DFT results

According to mBEEF, an isolated sheet of AsP (space group C2/m) (5L) has a work function of 4.51 eV.
According to PET-MAD-S 1.6 (machine-learned potential), V_Hg⁰ in MgHgSeTe (space group Pmm2) (32-site supercell, all Δμ = 0 relative to the elemental phases) has a formation energy of 1.73 eV.
According to SCAN+rVV10, HgB2SnO6 (space group R-3) has a formation energy of -1.99 eV per atom.
At the AM05 level, Cs2CaCl2IBr (space group Cmcm) (remark: doubtful: it includes the strain energy of another functional's geometry) shows a formation energy of -2.31 eV per atom.
At the r2SCAN level, V_Mo⁰ (site 3 of 3) in W2Mo3AlN6 (space group P3m1) (48-site supercell, all Δμ = 0 relative to the elemental phases) shows a formation energy of 2.02 eV.
At the PBEsol level, Ca_Pd (site 2 of 2) in TiAl3-type Pd3In (space group I4/mmm) (1/24 substitution) shows a substitution energy of -0.24 eV.
At the HSE06 level, Nb3WV2C6 (space group Pm) shows a density of states within about 0.4 eV of the Fermi level of 0.323 states/eV per atom.
According to HSE06, Sc2TaC2 (space group C2/c) has a volume of 14.5 Å³ per atom.
According to HSE06, Sb_Cd (site 2 of 6) in Cd3ZnS3Te (space group P1) (1/12 substitution) has a substitution energy of 2.58 eV.
At the HSE12s+SOC level, a (100) film of ScTe4 (about 13 Å thick) shows a calculated band gap of 0.45 eV.
According to r2SCAN, CrIr2 (space group Cmcm) has a volume of 13.3 Å³ per atom.
At the PBEsol level, a (10-11) slab of YAgSSe (space group R-3m) (11.2 Å thin film) shows an ionization energy of 5.22 eV.